Computed values

| compound | system | theory | remark | result |
|---|---|---|---|---|
| SnS2 monolayer capped by HfSSe (Se-Hf-S from the bottom), with the cap layer shifted 1/6 of the long in-plane cell diagonal from AbC CbA stacking | sites lettered from the bottom, anions in capitals, strained to a common lattice, AbC AcB is at 1/3 | r2SCAN+rVV10 | not checked against measurements | relative energy ΔE (reference: AbC AcB stacking) 39.92 meV per unit cell; interlayer distance between facing atomic planes 3.487 Å; Δφ (electrostatic potential in vacuum, above minus below) 14.1 mV |
| a bilayer of SnSSe (S-Sn-Se from the bottom) on SnSe2 with its upper layer shifted 7/12 of the cell's long diagonal from AbC CbA stacking | sites lettered from the bottom, anions in capitals, strained to a common lattice, AbC AcB is at 1/3 | r2SCAN+rVV10 | not checked against measurements | relative energy ΔE (reference: AbC AcB stacking) 9.59 meV per unit cell; interlayer distance between facing atomic planes 3.133 Å; Δφ (electrostatic potential in vacuum, above minus below) 225.4 mV |
| an antiparallel bilayer of CaI2 midway between AbC AcB and AbC BaC stacking | sites lettered from the bottom, anions in capitals | DFT-LDA | not checked against measurements | relative energy ΔE (reference: AbC AcB stacking) 16.52 meV per unit cell; interlayer distance between facing atomic planes 3.433 Å |
| antiparallel bilayer of CdI2-type ZnBr2 midway between AbC AcB and AbC BaC stacking | sites lettered from the bottom, anions in capitals | rev-vdW-DF2 | not checked against measurements; sensitive to the choice of valence shells | relative energy ΔE (reference: AbC AcB stacking) 11.23 meV per unit cell; interlayer distance between facing atomic planes 3.359 Å |